We ran HSE06 hybrid DFT on Ga_i-N_O in beta-Ga2O3 in C2/m (charge +1, spin 1/2, on the O site with 3 Ga at a mean 1.87 Å, about Cs symmetry, nucleus: O with 3 Ga at 1.83 to 1.85 Å, 1.85 Å from the atom with the most spin) (remark: this charge is never the stable one) and found that its net p spin on the atom (in its PAW sphere) is 0.041 electrons.
When Lu_Hf-C_O in monoclinic HfO2 (charge +2, spin 1/2, on the O site with 3 Hf at a mean 2.08 Å, about C1 symmetry, nucleus: O with 1 C at 1.41 Å and 3 Hf at 2.22 to 2.53 Å, 1.41 Å from the atom with the most spin) is calculated with HSE06 hybrid DFT, the net p spin on the atom (in its PAW sphere) is 0.055 electrons.
When the point defect S_O in wurtzite ZnO in P63mc (charge +1, spin 1/2, about C1 symmetry, nucleus: O with 4 Zn at 1.94 to 2.00 Å, 3.27 Å from the atom with the most spin, mean of 2 alike) is calculated with HSE06 hybrid DFT (remark: this charge is never the stable one; not fully relaxed; probably depends on the cell's size; sensitive to the k-mesh), the net p spin on the atom (in its PAW sphere) is 0.075 electrons.
We ran HSE06 hybrid DFT on Ti_Si-C_Si in beta-Si3N4 in P63/m (charge +1, spin 1/2, about C1 symmetry, nucleus: N with 2 Si at 1.72 Å and 1 Ti at 1.88 Å, 2.77 Å from the atom with the most spin) and found that its net p spin on the atom (in its PAW sphere) is 0.055 electrons.